First-principles data

Co2N (dicobalt nitride) in Pnnm, (100) face, 6.3 Å thick layer | r²SCAN (remark: doubtful: it includes the strain energy of another functional's geometry) | surface energy: 2.21 J/m²
Mn2Fe3Al4 in P-3m1 | PBEsol | bulk modulus: 161 GPa
Ti3Mn2 in P4/mmm, Re substituting for Mn (site 1 of 2), 1 in 16 | PBEsol | density of states within about 0.4 eV of the Fermi level: 1.299 states/eV per atom | net spin moment of the cell: 0.000 μB | largest spin moment on one atom: 0.000 μB
ordered Mg0.5Zn0.5S0.75Te0.25 in Cm | r2SCAN+rVV10 (remark: doubtful) | hole mass (harmonic mean over directions): 0.466 m_e
L12 FePd3 in Pm-3m | r²SCAN | density of states within about 0.4 eV of the Fermi level: 0.699 states/eV per atom | spin polarisation near the Fermi level: -46.40 % | largest spin moment on one atom: 3.579 μB; vs experiment: ordered moment = 2.86 μB (for Fe, ordered alloy, neutron diffraction)
Hg4BeSTe4 in Cm | r2SCAN0 | calculated band gap: 0.74 eV
TaP (tantalum monophosphide) in I4_1md, Mn_Ta, 25% Mn doping | LDA | net spin moment of the cell: 0.002 μB | largest spin moment on one atom: 0.003 μB
ordered W0.5Mo0.5 in Amm2, Mo_W⁰ (site 3 of 3), Mo-rich limit, 36-atom supercell | PET-OMAD-S (machine-learned potential) | formation energy: 0.00 eV
HfPd14Al in P4/mmm, neutral Pd vacancy (site 3 of 5), 32-atom cell, from the pure elements | PBEsol | formation energy: 1.77 eV
Ag3AsS4 in Pmn21, Bi substituting for As, 1 in 4 | HSE06 (remark: doubtful) | calculated widest gap near the Fermi level: 1.024 eV
(11-20)-oriented Ga2BP3 surface in P3m1, 3.6 Å thick layer | HISS | ionization energy: 6.46 eV
ordered Mg1.5Cd0.5SnO4 in Imm2, V_O⁰ (next to 1 Cd, 1 Mg and 2 Sn), 28-atom supercell, referenced to the pure elements | optB88-vdW (remark: doubtful: it includes the strain energy of another functional's geometry) | formation energy: 4.02 eV